Relaxed structures from a DFT study of K on Ga's site in GaAlAs2 (P-4m2)

They can include metastable forms and reference structures, such as a clean host or a free molecule. Learned potentials proposed many of the starting structures, and made any amorphous part.

A periodic cell (Al12As24Ga11K, atomic moments summing to 1.1 μB), relaxed in r2SCAN:
48
Lattice="-4.0142 -8.0284 -5.6691 4.0142 -8.0284 5.6691 -8.0284 4.0142 5.6691" pbc="T T T"
K -3.912 -8.012 -4.908
Al -6.146 -5.956 -2.791
As -6.009 -8.031 -1.484
As -2.011 -8.016 -1.509
As -1.996 -12.131 -1.408
As -6.025 -3.95 -1.409
As -1.971 -3.921 -1.386
Ga -3.997 -8.022 -0.059
Ga -8.091 -3.989 -0.082
Ga -4 -4.003 -0.01
As -4.015 -10.02 1.343
As -0.005 -9.973 1.36
As 0.001 -6.068 1.368
As -8.029 -6.019 1.35
As -4.018 -6.025 1.368
As -8.044 -1.996 1.375
As -4.023 -1.978 1.361
As 0.003 -2.656 1.848
As -0.009 -13.376 1.857
Al -6.002 -10.079 2.777
Al -2.021 -10.02 2.769
Al 1.982 -9.967 2.805
Al -6.027 -6.028 2.778
Al -2.014 -6.042 2.784
Al -6.023 -2 2.775
Al -9.925 -6.106 2.894
Al -2.122 -2.089 2.892
Al -9.938 -1.899 2.904
As -6.001 -12.045 4.145
As -6.014 -8.045 4.172
As -2.04 -8.037 4.194
As 2.05 -8.039 4.221
As -6.024 -4.015 4.175
As -5.994 0.013 4.175
As -2.06 -4.089 4.277
Ga 0.029 -8.035 5.516
Ga -4.032 -8.022 5.622
Ga -8.005 -7.944 5.583
Ga -8.021 -4.005 5.591
Ga -7.976 -0.065 5.593
Ga -4.016 -0.025 5.629
Ga -4.067 -4.049 5.678
Ga -0.009 -4.029 5.656
As -0.011 -6.065 7.015
As -4.037 -6.053 7.069
As -4.02 -2.017 7.053
Al -1.995 -5.985 8.448
Al -6.032 -2.089 8.474

A periodic cell (Al24As48Ga23K, atomic moments summing to 1.1 μB), relaxed in r2SCAN:
96
Lattice="8.0284 0 -11.3381 4.0142 12.0426 -5.6691 8.0284 4.0142 11.3381" pbc="T T T"
K 12.112 12.053 -16.261
As 10.05 12.047 -12.777
As 14.029 12.045 -12.788
As 10.003 7.982 -12.688
Ga 12.04 8.026 -11.299
Ga 12.042 12.05 -11.334
As 12.044 6.018 -9.891
As 8.025 6.116 -9.879
As 8.044 10.062 -9.91
As 12.045 10.052 -9.906
As 16.054 14.04 -9.913
As 8.026 2.683 -9.495
Al 10.042 6.045 -8.476
Al 14.058 10.045 -8.496
Al 6.041 10.089 -8.504
Al 10.039 10.052 -8.493
Al 10.13 2.103 -8.403
As 14.048 8.041 -7.084
As 6.039 8.05 -7.102
As 10.03 8.053 -7.073
As 6.069 12.049 -7.129
As 14.067 12.049 -7.08
As 10.086 12.053 -7.079
As 5.989 4.074 -7.022
As 10.083 4.086 -6.988
Ga 8.024 8.038 -5.654
Ga 12.043 8.05 -5.664
Ga 16.068 12.044 -5.653
Ga 8.031 12.05 -5.745
Ga 12.068 12.058 -5.66
Ga 8.027 4.028 -5.63
Ga 12.092 4.054 -5.588
As 8.033 10.061 -4.254
As 16.053 14.071 -4.263
As 4.027 1.999 -4.247
As 8.03 2.01 -4.237
As 4.003 5.948 -4.214
As 8.029 6.043 -4.222
As 12.051 6.081 -4.215
As 16.052 10.038 -4.24
As 12.042 10.056 -4.241
As 12.037 14.061 -4.232
As 4.012 9.378 -3.838
Al 2.024 1.965 -2.836
Al 6.022 2.006 -2.824
Al 10.04 2.014 -2.825
Al 6.023 6.008 -2.814
Al 10.041 6.032 -2.813
Al 14.045 5.984 -2.8
Al 10.036 10.04 -2.829
Al 14.044 10.045 -2.829
Al 18.047 10.028 -2.822
Al 17.971 13.985 -2.756
Al 14.051 14.056 -2.838
Al 6.112 9.95 -2.743
As 2.009 4.001 -1.429
As 6.001 4.009 -1.401
As 9.993 4.022 -1.413
As 14.047 4.022 -1.415
As 10.044 8.041 -1.395
As 14.045 8.039 -1.426
As 10.03 12.044 -1.414
As 14.039 12.055 -1.416
As 6.061 7.97 -1.326
Ga 12.052 4.023 -0.08
Ga 16.05 8.195 -0.058
Ga 3.995 4.017 0.013
Ga 8.008 4.015 0.009
Ga 12.057 8.047 0.016
Ga 8.019 12.048 -0.006
Ga 12.034 12.071 0.016
Ga 16.018 12.095 0.031
Ga 8.073 8.002 0.065
As 4.016 2 1.415
As 12.034 6.022 1.409
As 8.032 10.047 1.428
As 12.031 10.057 1.429
As 12.039 14.065 1.444
As 8.042 6.001 1.464
Al 6.015 2.011 2.847
Al 10.031 10.049 2.845
Al 14.032 10.053 2.841
Al 6.025 6.022 2.86
Al 10.05 6.011 2.856
Al 13.951 6.096 2.914
Al 10.02 14.108 2.857
As 10.026 8.035 4.25
As 10.024 12.058 4.243
As 6.027 4.018 4.27
As 10.038 4.008 4.26
Ga 12.045 11.896 5.603
Ga 8.037 4.024 5.693
Ga 12.041 4.015 5.668
Ga 8.024 8.021 5.68
Ga 12.004 7.998 5.699
As 8.027 6.034 7.112

A periodic cell (Al24As48Ga23K, charge +2, atomic moments summing to 1.1 μB), relaxed in r2SCAN:
96
Lattice="8.0284 0 -11.3381 4.0142 12.0426 -5.6691 8.0284 4.0142 11.3381" pbc="T T T"
As 10.064 12.117 -12.772
As 14.083 12.064 -12.764
As 10.05 8.032 -12.75
Ga 12.075 8.048 -11.352
Ga 12.072 12.074 -11.355
As 8.179 9.926 -10.047
As 12.099 10.066 -9.959
As 8.01 6.014 -9.866
As 12.05 6.054 -9.93
As 16.105 14.081 -9.907
As 7.993 2.152 -9.846
Al 10.045 2.02 -8.517
Al 10.053 6.026 -8.51
Al 10.121 10.019 -8.54
Al 14.082 10.077 -8.526
As 6.834 12.325 -7.855
As 6.026 4.041 -7.054
As 10.06 4.028 -7.1
As 10.058 8.041 -7.106
As 14.026 8.072 -7.135
As 6.046 8.166 -7.099
As 10.303 12.015 -7.106
As 14.143 12.08 -7.112
Ga 8.311 12.161 -5.776
Ga 12.069 4.031 -5.663
Ga 8.069 4.056 -5.668
Ga 8.062 8.078 -5.695
Ga 12.056 8.051 -5.676
K 4.941 11.682 -5.736
Ga 16.111 12.089 -5.675
Ga 12.217 12.048 -5.629
As 8.076 2.046 -4.273
As 8.049 6.078 -4.272
As 12.033 6.051 -4.266
As 8.013 10.134 -4.343
As 16.048 10.084 -4.268
As 16.045 14.106 -4.274
As 4.032 5.98 -4.208
As 12.061 10.045 -4.246
As 12.062 14.069 -4.248
As 3.997 1.692 -4.007
As 3.97 9.586 -3.877
Al 10.029 10.094 -2.875
Al 18.043 10.094 -2.864
Al 6.146 1.993 -2.785
Al 10.081 2.053 -2.838
Al 6.076 6.01 -2.838
Al 14.002 6.005 -2.806
Al 10.046 6.057 -2.845
Al 6.105 10.018 -2.765
Al 14.05 10.049 -2.838
Al 14.059 14.063 -2.845
Al 17.943 14.085 -2.761
As 10.036 8.084 -1.462
As 6.047 4.017 -1.419
As 10.042 4.058 -1.433
As 14.116 4.072 -1.355
As 1.989 4.153 -1.372
As 6.077 7.996 -1.398
As 14.043 8.049 -1.442
As 10.048 12.079 -1.436
As 14.048 12.054 -1.434
Ga 16.059 11.94 -0.051
Ga 16.088 15.967 -0.065
Ga 8.061 4.029 0.001
Ga 4.044 4.057 -0.012
Ga 12.081 4.061 -0.049
Ga 8.086 8.035 0.015
Ga 12.039 8.071 -0.032
Ga 16.002 8.069 0.006
Ga 8.07 12.073 0.009
Ga 12.048 12.077 -0.013
As 4.021 2.045 1.383
As 8.039 6.032 1.424
As 12.021 6.067 1.387
As 8.057 10.055 1.412
As 12.046 10.07 1.409
As 12.06 14.103 1.409
Al 14.188 14.067 2.593
Al 6.034 2.033 2.814
Al 6.028 6.049 2.819
Al 10.047 6.017 2.813
Al 14.002 6.081 2.81
Al 10.056 10.068 2.823
Al 14.014 10.108 2.853
Al 10.072 14.14 2.875
As 6.023 4.043 4.224
As 10.051 4.024 4.242
As 9.989 8.024 4.236
As 10.068 12.077 4.232
Ga 8.034 4.038 5.633
Ga 7.965 8.099 5.632
Ga 11.989 8.16 5.58
Ga 12.047 11.982 5.635
As 7.912 6.083 7.014
Al 9.812 6.333 8.441

A periodic cell (Al12As24Ga11K, charge +2, atomic moments summing to 1.1 μB), relaxed in r2SCAN:
48
Lattice="-4.0142 -8.0284 -5.6691 4.0142 -8.0284 5.6691 -8.0284 4.0142 5.6691" pbc="T T T"
Al -5.958 -5.967 -2.839
Al -2.022 -5.947 -2.838
As -2.011 -12.034 -1.354
As -6.015 -7.965 -1.403
As -2.001 -7.948 -1.419
As -5.952 -3.962 -1.406
As -2.002 -3.947 -1.392
Ga -0.005 -12.087 0.023
Ga -4.039 -11.992 0.016
Ga -8.002 -7.959 0.024
Ga -3.995 -7.943 -0.02
Ga -3.984 -3.958 0.031
Ga -7.905 -3.931 0.068
As 0.026 -14.039 1.444
As -0.053 -10.031 1.385
As -3.987 -9.95 1.377
As -8.026 -5.959 1.44
As -4.03 -5.962 1.433
As -0.045 -6.011 1.437
As -4.017 -1.95 1.436
As -8.023 -1.931 1.464
As -0.012 -2.462 1.837
Al -2.024 -9.994 2.84
Al -5.985 -9.86 2.771
Al -9.954 -5.988 2.933
Al -2.052 -5.978 2.859
Al -6.023 -5.948 2.856
Al -2.102 -1.99 2.948
Al -6.019 -1.929 2.859
As -5.489 -11.937 3.913
As 1.468 -7.97 3.857
As -2.104 -7.993 4.256
As -6.049 -7.947 4.275
As -2.059 -4.021 4.33
As -6.026 -3.942 4.264
As -5.997 0.082 4.28
K -8.044 3.491 5.267
Ga -8.032 -3.997 5.644
Ga -8.024 0 5.636
Ga -4.06 -7.983 5.692
Ga -0.114 -7.99 5.681
Ga -4.059 -3.972 5.72
As -4.014 -5.975 7.13
As 0.068 -5.995 7.063
As -4.013 -1.947 7.103
Al -6.079 -6.064 8.406
Al -1.934 -6.018 8.427
Al -6.038 -1.851 8.435

A periodic cell (Al12As24Ga11K, charge +2, atomic moments summing to 1.1 μB), relaxed in r2SCAN with forces of up to 0.13 eV/Å left:
48
Lattice="-4.0142 -8.0284 -5.6691 4.0142 -8.0284 5.6691 -8.0284 4.0142 5.6691" pbc="T T T"
K -3.959 -8.097 -4.762
Al -6.132 -5.933 -2.8
As -5.987 -8.054 -1.542
As -2.062 -8.04 -1.542
As -6.102 -3.943 -1.4
As -2.075 -3.948 -1.446
As -1.997 -12.122 -1.344
Ga -4.028 -8.024 -0.065
Ga -8.15 -3.997 -0.029
Ga -4.062 -4.009 -0.007
As -8.057 -6.043 1.336
As -4.045 -10.009 1.36
As -0.027 -9.884 1.395
As -4.036 -6.025 1.357
As -0.024 -5.961 1.433
As -8.057 -1.982 1.356
As -4.005 -1.995 1.351
As -0.015 -13.356 1.772
As -0.015 -2.83 1.763
Al -6.064 -10.009 2.743
Al -6.023 -2.017 2.72
Al -2.054 -10.011 2.781
Al -6.047 -6.011 2.751
Al -2.063 -6.027 2.811
Al -9.968 -1.926 2.845
Al -9.954 -6.182 2.866
Al -2.111 -2.163 2.869
As -6.031 -12.034 4.082
As -5.982 -0.012 4.113
As -6.012 -8.005 4.164
As -2.005 -8.032 4.198
As 2.057 -8.01 4.179
As -6.05 -3.995 4.164
As -2.089 -4.105 4.319
Ga -8.007 -0.031 5.403
Ga -8.054 -3.946 5.54
Ga -4.019 -8.016 5.594
Ga 0.05 -8.02 5.58
Ga -7.98 -7.847 5.571
Ga -4.001 -0.013 5.565
Ga -4.107 -4.024 5.676
Ga -0.037 -4.01 5.67
As -4.063 -6.052 7.027
As -0.011 -6.03 7.037
As -4.05 -1.977 7.011
Al -6.035 -5.959 8.447
Al -2.047 -6.018 8.399
Al -5.999 -2.007 8.474

A periodic cell (Al24As48Ga23K, charge -1, atomic moments summing to 0.5 μB), relaxed in r2SCAN:
96
Lattice="8.0284 0 -11.3381 4.0142 12.0426 -5.6691 8.0284 4.0142 11.3381" pbc="T T T"
K 12.037 12.038 -16.202
Al 10.03 6.024 -14.15
As 14.027 12.043 -12.79
As 10.05 12.05 -12.793
As 9.987 7.986 -12.668
Ga 12.044 8.019 -11.305
Ga 7.989 8.073 -11.279
Ga 8.049 12.046 -11.336
Ga 12.037 12.046 -11.341
As 12.04 6.017 -9.883
As 8.024 6.077 -9.902
As 12.053 10.044 -9.906
As 8.043 10.073 -9.903
As 16.051 14.037 -9.911
As 8.034 2.678 -9.496
Al 6.027 6.022 -8.481
Al 10.027 6.026 -8.477
Al 14.056 10.041 -8.485
Al 6.046 10.112 -8.487
Al 10.044 10.057 -8.495
Al 10.098 2.102 -8.424
As 10.026 8.05 -7.085
As 14.041 8.035 -7.072
As 6.04 8.056 -7.109
As 6.005 12.046 -7.08
As 10.072 12.049 -7.064
As 14.068 12.051 -7.071
As 5.965 4.071 -6.992
As 10.094 4.071 -6.989
Ga 8.019 8.036 -5.657
Ga 12.025 8.043 -5.66
Ga 8 12.053 -5.744
Ga 12.064 12.052 -5.652
Ga 3.977 3.989 -5.608
Ga 8.029 4.031 -5.642
Ga 12.079 4.055 -5.581
Ga 16.076 12.046 -5.649
As 8.027 10.056 -4.254
As 16.05 14.075 -4.256
As 4.025 1.99 -4.237
As 8.031 2.01 -4.242
As 4.001 5.973 -4.219
As 8.021 6.041 -4.219
As 12.049 6.077 -4.205
As 12.039 10.049 -4.23
As 16.053 10.041 -4.23
As 12.039 14.059 -4.226
As 4.012 9.369 -3.816
Al 2.033 1.939 -2.818
Al 6.027 1.994 -2.826
Al 10.037 2.011 -2.825
Al 6.014 6.012 -2.809
Al 10.031 6.029 -2.811
Al 14.045 5.982 -2.799
Al 10.025 10.039 -2.825
Al 14.043 10.041 -2.816
Al 17.988 13.974 -2.759
Al 14.053 14.056 -2.826
Al 6.094 9.942 -2.746
As 2.02 3.998 -1.44
As 6 4.001 -1.406
As 9.996 4.017 -1.408
As 14.049 4.016 -1.43
As 10.042 8.036 -1.396
As 14.042 8.029 -1.418
As 10.029 12.048 -1.412
As 14.037 12.055 -1.405
As 6.079 7.97 -1.318
Ga 12.064 4.022 -0.08
Ga 16.066 8.145 -0.054
Ga 3.994 4.014 0.017
Ga 8.004 4.013 0.009
Ga 12.053 8.039 0.025
Ga 8.009 12.047 -0.01
Ga 12.032 12.066 0.024
Ga 8.076 7.999 0.079
As 4.015 2 1.422
As 12.048 6.013 1.418
As 8.032 10.048 1.44
As 12.046 10.051 1.444
As 8.04 5.995 1.476
As 12.043 14.062 1.454
Al 6.011 2.016 2.848
Al 6.02 6.015 2.869
Al 10.059 6.013 2.858
Al 13.995 6.122 2.906
Al 10.036 10.045 2.855
Al 10.013 14.101 2.854
As 10.036 12.061 4.248
As 6.025 4.015 4.284
As 10.051 4.014 4.268
As 10.025 8.03 4.263
Ga 12.055 11.926 5.615
Ga 8.04 4.016 5.696
Ga 8.023 8.018 5.691
As 8.034 6.023 7.118

A periodic cell (Al12As24Ga11K, charge -1, atomic moments summing to 0.6 μB), relaxed in r2SCAN with forces of up to 0.13 eV/Å left:
48
Lattice="-4.0142 -8.0284 -5.6691 4.0142 -8.0284 5.6691 -8.0284 4.0142 5.6691" pbc="T T T"
K -3.923 -7.654 -5.013
Al -2.007 -10.134 -2.799
Al -6.153 -5.94 -2.744
Al -1.943 -5.898 -2.709
As -6.028 -8.041 -1.466
As -2.027 -8.03 -1.493
As -2.013 -12.126 -1.411
As -6.078 -3.944 -1.339
As -1.964 -3.921 -1.329
Ga -4.012 -8.022 -0.048
Ga -8.131 -4.017 -0.032
Ga -4.016 -3.995 0.022
As -4.015 -10.029 1.35
As -0.026 -9.983 1.368
As -0.016 -6.052 1.383
As -8.067 -6.047 1.396
As -4.033 -6.034 1.396
As -8.092 -2.011 1.415
As -4.037 -1.991 1.417
As -0.009 -2.322 1.629
As -0.027 -13.202 1.997
Al -6.001 -10.119 2.777
Al -2.034 -10.036 2.802
Al 1.965 -10.007 2.818
Al -6.053 -6.057 2.796
Al 1.968 -6.112 2.819
Al -2.022 -6.038 2.808
Al -6.052 -2.026 2.801
Al -2.046 -2.086 2.856
As -5.997 -12.094 4.124
As -6.028 -8.083 4.187
As 2.017 -8.066 4.21
As -2.048 -8.041 4.218
As -6.051 -4.043 4.2
As -6.028 -0.025 4.211
As -2.07 -4.07 4.275
Ga 0.024 -8.066 5.549
Ga -8.031 -7.969 5.595
Ga -4.046 -8.047 5.643
Ga -8.055 -3.987 5.622
Ga -4.032 -0.037 5.647
Ga -4.069 -4.068 5.678
Ga -0.021 -4.041 5.653
Ga -7.987 -0.019 5.684
As -0.002 -6.077 7.025
As -4.049 -6.075 7.08
As -4.037 -2.041 7.068
Al -1.991 -6.042 8.453

A periodic cell (Al24As48Ga23K, charge -1, atomic moments summing to 0.5 μB), relaxed in r2SCAN:
96
Lattice="8.0284 0 -11.3381 4.0142 12.0426 -5.6691 8.0284 4.0142 11.3381" pbc="T T T"
Al 10.027 6.029 -14.157
Al 10.021 9.965 -14.152
As 10.05 12.042 -12.799
As 14.025 12.04 -12.795
As 9.996 8.004 -12.7
Ga 12.04 8.033 -11.327
Ga 12.036 12.061 -11.348
K 8.051 0.319 -10.684
As 12.041 6.031 -9.896
As 8.027 6.111 -9.9
As 8.046 10.072 -9.92
As 12.052 10.054 -9.918
As 16.05 14.037 -9.921
As 8.031 2.83 -9.382
Al 6.021 6.048 -8.485
Al 10.038 6.053 -8.481
Al 14.054 10.049 -8.496
Al 6.05 10.088 -8.507
Al 10.045 10.071 -8.507
Al 10.128 2.113 -8.381
As 14.042 8.041 -7.083
As 6.024 8.057 -7.1
As 10.025 8.07 -7.09
As 6.055 12.037 -7.136
As 10.078 12.06 -7.071
As 14.073 12.056 -7.078
As 5.967 4.1 -6.988
As 10.094 4.104 -6.978
Ga 4.035 0.009 -5.679
Ga 8.014 8.049 -5.666
Ga 12.027 8.062 -5.673
Ga 8.011 12.041 -5.747
Ga 12.07 12.059 -5.66
Ga 16.082 12.055 -5.658
Ga 8.027 4.05 -5.626
Ga 12.091 4.062 -5.579
As 4.035 2.008 -4.26
As 8.02 10.06 -4.253
As 16.057 14.074 -4.252
As 8.032 2.021 -4.243
As 3.999 5.995 -4.218
As 8.02 6.06 -4.215
As 12.044 6.095 -4.219
As 16.053 10.044 -4.241
As 12.04 10.058 -4.234
As 12.037 14.066 -4.235
As 4.013 9.663 -4.032
Al 2.047 1.942 -2.844
Al 6.025 2.008 -2.83
Al 10.04 2.018 -2.828
Al 6.008 6.026 -2.81
Al 10.033 6.036 -2.813
Al 14.04 5.981 -2.816
Al 6.03 9.956 -2.804
Al 10.02 10.042 -2.836
Al 14.047 10.041 -2.826
Al 14.055 14.057 -2.838
As 14.017 4.01 -1.464
As 2.02 3.995 -1.444
As 5.996 4.013 -1.408
As 9.994 4.024 -1.41
As 10.041 8.043 -1.401
As 14.042 8.027 -1.42
As 10.027 12.052 -1.424
As 14.034 12.055 -1.418
As 6.062 8 -1.349
Ga 12.06 4.01 -0.079
Ga 16.067 8.179 -0.062
Ga 3.992 4.021 0.017
Ga 8.001 4.023 0.005
Ga 12.049 8.047 0.022
Ga 8.007 12.049 -0.021
Ga 12.03 12.07 0.01
Ga 16.032 12.106 0.019
Ga 8.055 8.015 0.051
As 4.004 2.002 1.416
As 12.052 6.015 1.41
As 8.029 10.053 1.43
As 12.045 10.059 1.436
As 12.043 14.062 1.442
As 8.038 6.013 1.46
Al 6.007 2.019 2.839
Al 10.056 6.02 2.847
Al 10.032 10.051 2.848
Al 10.014 14.084 2.843
Al 6.02 6.022 2.858
Al 13.96 6.125 2.945
As 10.044 12.057 4.247
As 6.026 4.021 4.273
As 10.05 4.018 4.254
As 10.024 8.035 4.254
Ga 8.043 4.018 5.686
Ga 8.021 8.022 5.682
Ga 11.997 8.033 5.729
Ga 12.048 11.964 5.657
As 8.034 6.025 7.108

A periodic cell (Al12As24Ga11K, charge -1, atomic moments summing to 0.5 μB), relaxed in r2SCAN:
48
Lattice="-4.0142 -8.0284 -5.6691 4.0142 -8.0284 5.6691 -8.0284 4.0142 5.6691" pbc="T T T"
Al -5.996 -5.99 -2.747
As -1.987 -12.138 -1.438
As -5.978 -8.061 -1.425
As -1.961 -8.066 -1.442
As -1.927 -3.972 -1.358
As -6.006 -3.991 -1.35
Ga -7.983 -8.05 0.012
Ga -3.96 -8.042 -0.019
Ga -8.044 -4.021 0.01
Ga -3.966 -4.016 0.015
As -0.046 -5.945 1.294
As -3.967 -10.053 1.38
As 0.004 -10.041 1.355
As -8.005 -6.045 1.435
As -3.985 -6.042 1.415
As -7.99 -2.017 1.449
As -3.95 -2.031 1.458
As 0.071 -1.987 1.479
As 0.092 -13.634 1.769
Al -5.938 -10.131 2.838
Al -1.983 -10.066 2.831
Al -10.025 -6.091 2.841
Al -5.995 -6.051 2.83
Al -1.979 -6.045 2.826
Al -1.891 -2.07 2.848
Al -9.916 -1.975 2.943
Al -5.973 -2.01 2.851
As 1.255 -8.103 3.658
As -5.949 -12.079 4.23
As -6.024 -8.076 4.219
As -5.99 -4.037 4.238
As -5.972 0.003 4.248
As -2.104 -8.059 4.25
As -2.003 -4.065 4.27
K 3.39 -7.603 5.501
Ga -8.026 -8.034 5.631
Ga -4.066 -8.052 5.686
Ga -0.099 -8.095 5.662
Ga 0.027 -4.062 5.662
Ga -8.007 -3.988 5.654
Ga -4 -4.048 5.687
Ga -7.971 0.134 5.702
As -3.956 -6.055 7.104
As 0.08 -6.079 7.063
As -3.977 -2.041 7.105
Al -6.096 -1.992 8.349
Al -6.008 -6.141 8.416
Al -1.905 -6.006 8.516

A periodic cell (Al12As24Ga11K, charge +1, atomic moments summing to 0.5 μB), relaxed in r2SCAN with forces of up to 0.20 eV/Å left:
48
Lattice="-4.0142 -8.0284 -5.6691 4.0142 -8.0284 5.6691 -8.0284 4.0142 5.6691" pbc="T T T"
Al -6.002 -5.947 -2.784
As -1.994 -12.13 -1.387
As -1.972 -8.056 -1.409
As -5.975 -8.008 -1.443
As -6.057 -3.973 -1.369
As -1.944 -4.027 -1.341
Ga -7.972 -8.036 -0.002
Ga -3.988 -8.039 -0.006
Ga -8.094 -4.009 -0.011
Ga -4.018 -4.01 -0.011
As -0.04 -5.89 1.333
As -4.005 -10.056 1.395
As -7.981 -6.028 1.405
As -4.009 -6.02 1.388
As -7.992 -2.022 1.435
As -3.967 -2.002 1.383
As 0.101 -2.229 1.635
As 0.1 -13.666 1.717
As 0.098 -9.723 1.659
Al -5.996 -6.021 2.815
Al -2.022 -5.991 2.8
Al -5.968 -2.004 2.812
Al -5.981 -10.132 2.87
Al -2.054 -10.027 2.871
Al -9.902 -6.076 2.896
Al -9.905 -1.994 2.919
Al -1.989 -2.011 2.859
As 1.235 -8.203 3.523
As -6.016 -8.033 4.221
As -2.192 -8.002 4.211
As -5.986 -4.013 4.223
As -2.007 -4.024 4.248
As -5.93 0.002 4.205
As -6.059 -12.098 4.274
Ga -7.981 -8.162 5.602
Ga -0.208 -8.087 5.575
Ga -7.986 -3.898 5.624
Ga -7.925 0.111 5.595
Ga -4.083 -8.056 5.7
K 3.184 -7.872 5.662
Ga -4.009 -4.021 5.668
Ga -0.01 -4.037 5.664
As 0.099 -6.079 7.003
As -3.874 -6.045 7.05
As -3.968 -2.026 7.084
Al -6.059 -1.973 8.317
Al -5.787 -6.231 8.455
Al -1.867 -5.994 8.493

A periodic cell (Al24As48Ga23K, charge +1, atomic moments summing to 0.5 μB), relaxed in r2SCAN:
96
Lattice="8.0284 0 -11.3381 4.0142 12.0426 -5.6691 8.0284 4.0142 11.3381" pbc="T T T"
Al 10.024 10.023 -14.123
As 10.051 12.065 -12.779
As 10.033 7.997 -12.749
As 14.079 12.124 -12.701
Ga 8.043 3.973 -11.277
Ga 12.042 8.033 -11.332
Ga 12.03 12.047 -11.325
As 8.05 10.045 -9.957
As 8.022 6.037 -9.942
As 12.03 6.032 -9.912
As 12.046 10.045 -9.919
As 8.106 2.058 -9.829
Al 6.106 2.049 -8.516
Al 10.063 2.092 -8.484
Al 6.045 6.008 -8.503
Al 10.014 6.057 -8.518
Al 6.102 10.092 -8.483
Al 10.025 10.087 -8.528
Al 14.033 10.06 -8.497
As 5.983 4.019 -7.076
As 10.032 4.074 -7.073
As 6.037 8.035 -7.121
As 9.987 8.088 -7.138
As 14.039 8.062 -7.088
As 10.037 12.064 -7.077
As 14.045 12.069 -7.09
As 5.963 12.002 -7.029
Ga 11.984 8.173 -5.753
Ga 4.033 0.007 -5.678
Ga 8.005 4.038 -5.685
Ga 12.023 4.209 -5.718
Ga 8.013 8.056 -5.677
Ga 16.048 12.01 -5.678
Ga 7.983 12.062 -5.713
Ga 12.032 12.092 -5.664
Ga 4.012 3.979 -5.64
Ga 4.098 7.938 -5.643
As 7.986 2.027 -4.267
As 7.98 6.048 -4.267
As 11.924 6.21 -4.344
As 16.072 9.998 -4.271
As 8.059 10.069 -4.255
As 16.088 14.038 -4.292
As 3.989 1.986 -4.232
As 4.008 5.96 -4.209
As 12.059 10.096 -4.243
As 12.039 14.079 -4.225
As 12.038 2.393 -4.022
As 4.103 9.71 -3.979
Al 13.941 6.04 -3.044
Al 9.963 6.075 -2.857
Al 14.077 9.94 -2.853
Al 14.071 14.023 -2.854
Al 2.005 1.922 -2.777
Al 5.992 2.015 -2.824
Al 9.913 2.058 -2.78
Al 6.012 6.029 -2.811
Al 10.051 10.042 -2.847
Al 6.148 10.048 -2.742
As 13.202 3.757 -2.227
As 14.094 11.981 -1.483
As 1.969 3.982 -1.423
As 5.942 4.025 -1.407
As 9.78 4.075 -1.42
As 14.071 7.907 -1.425
As 6.053 8.025 -1.366
As 10.031 8.051 -1.412
As 10.095 12.072 -1.419
Ga 11.782 3.947 -0.099
K 15.173 3.857 -0.128
Ga 8.098 11.834 -0.096
Ga 3.951 4.019 0.007
Ga 8.052 8.015 0.033
Ga 12.056 7.979 -0.033
Ga 12.129 11.979 -0.033
Ga 16.05 12.049 0
Ga 7.869 4.058 0.067
As 12.11 5.948 1.346
As 12.17 14.006 1.344
As 4.015 2.012 1.419
As 12.083 9.99 1.399
As 8.026 6.046 1.482
As 8.063 10.03 1.497
Al 10.227 13.752 2.724
Al 6.002 2.039 2.825
Al 10.095 5.955 2.799
Al 5.999 6.055 2.848
Al 10.113 9.954 2.85
As 6.016 4.038 4.247
As 10.062 3.978 4.232
As 10.06 7.949 4.24
As 10.085 11.935 4.3
Ga 8.038 4.009 5.634
Ga 8.036 7.987 5.648
As 8.036 5.982 7.09
Al 10.023 10.005 8.513
